Simulation summary

- Pd12In3Bi (space group P4/mmm): r2SCAN meta-GGA interband contribution to ε2 at 0.5 eV 49, interband contribution to ε2 at 0.75 eV 34, interband contribution to ε2 at 1 eV 34, interband contribution to ε2 at 1.25 eV 41, interband contribution to ε2 at 1.5 eV 47, interband contribution to ε2 at 2 eV 26
- Ag9InAl2 (space group P4/mmm): r2SCAN meta-GGA interband contribution to ε2 at 0.5 eV 29, interband contribution to ε2 at 0.75 eV 31, interband contribution to ε2 at 1 eV 9.7, interband contribution to ε2 at 1.25 eV 7.1, interband contribution to ε2 at 1.5 eV 11, interband contribution to ε2 at 2 eV 9.1
- Ca4Pd2Pt (space group R-3m): r2SCAN meta-GGA interband contribution to ε2 at 3 eV 5.9, interband contribution to ε2 at 5 eV 4.5
- Sc2Pt7Al12 (space group P-6): r2SCAN meta-GGA interband contribution to ε2 at 3 eV 11, interband contribution to ε2 at 5 eV 9.8